Calculated properties

RhNi3 (Pm-3m, no. 221), (111) facet, 8.2 Å film by HSEsol (remark: doubtful: the run may have ended in a false, metastable or unconverged electronic or spin state) => electronic DOS in a window of about ±0.2 eV centered on the Fermi energy 0.281 states/eV per atom, spin polarisation in the vicinity of the Fermi level -34.12 %, largest atomic spin magnetic moment 1.180 μ_B
Ag4CuZn5 (P4/mmm, no. 123) by PBEsol => electronic DOS in a window of about ±0.2 eV centered on the Fermi energy 0.255 states/eV per atom
SrRuFeGe2 (I-4m2, no. 119), (100) facet, 6.1 Å film by HSE06 => electronic DOS in a window of about ±0.2 eV centered on the Fermi energy 0.262 states/eV per atom, spin polarisation in the vicinity of the Fermi level 24.49 %, largest atomic spin magnetic moment 3.289 μ_B
BaGdO2 (R-3m, no. 166), (11-20) facet, 3.5 Å film by HSE06 => electronic DOS in a window of about ±0.2 eV centered on the Fermi energy 0.227 states/eV per atom, spin polarisation in the vicinity of the Fermi level 62.27 %, largest atomic spin magnetic moment 6.950 μ_B